{"formula": "beta-gallium oxide", "xc": "r2SCAN", "decomposition energy (negative if stable) [meV per atom]": -343}
{"formula": "BaCaSb", "sg": "I4/mmm", "case": "(001) surface", "xc": "r2SCAN+rVV10", "WF [eV]": 1.69}
{"formula": "Ni5 Sn4 Zr4(110)", "sg": "No. 215", "xc": "r2SCAN", "surface energy σ [J m⁻²]": 1.83}
{"formula": "Nb2 S7 Zr1(001)", "sg": "No. 11", "xc": "r2SCAN+rVV10", "WF [eV]": 6.10}
{"formula": "Ge1 S4 Se1 Zr2", "sg": "No. 160", "xc": "r2SCAN", "mean atomic volume [Å³ per atom]": 24.8}
{"formula": "Ge8 O30 Ta2 Zn9", "sg": "No. 146", "xc": "an optimally tuned hybrid (PBE-based, with a spin-orbit correction)", "offset of the lowest direct gap above the band gap, calculated with the optimally tuned hybrid [eV]": 0.06}
{"formula": "Cu11 Se6", "sg": "No. 2", "xc": "r2SCAN", "formation energy [eV per atom]": -0.15}
{"formula": "Ir4 Pt8 Th1(110)", "sg": "No. 139", "xc": "r2SCAN", "WF [eV]": 5.77}
{"formula": "Ge2 Ir2 Lu1", "sg": "No. 129", "xc": "r2SCAN", "formation energy [eV per atom]": -0.76}
{"formula": "As2 Pb1 Sr1 Zn1", "sg": "No. 166", "xc": "rev-vdW-DF2", "formation energy [eV per atom]": -0.63}
{"formula": "As1 F10 K2 Sb1", "sg": "No. 2", "xc": "r2SCAN+rVV10", "mean atomic volume [Å³ per atom]": 15.5}
{"formula": "Ag1 Mo3 O10", "sg": "No. 13", "xc": "HSE06", "calculated minimum direct band gap [eV]": 2.66, "mass per unit volume [g/cm3]": 4.62, "decomposition energy (negative if stable) [meV per atom]": 59}
{"formula": "osbornite (titanium nitride)", "xc": "LDA", "formation energy [eV per atom]": -2.15, "lab value": "formation enthalpy = -338 kJ/mol, or -1.75 eV/atom (cubic, 298 K)"}
{"formula": "Al8 Ta1 Ti3", "sg": "No. 44", "xc": "r2SCAN", "average energy of a set of vacancies [eV]": 1.28}
{"formula": "O9 Rh2 Sr3", "sg": "No. 167", "xc": "r2SCAN", "mean atomic volume [Å³ per atom]": 12.8}
{"formula": "C6 Ca1 Y2", "sg": "No. 139", "xc": "r2SCAN", "mass per unit volume [g/cm3]": 3.72, "decomposition energy (negative if stable) [meV per atom]": 76, "crystal binding energy relative to isolated atoms [eV per atom]": 6.50, "electronic density of states at the Fermi level N(EF) [per eV per atom]": 0.21}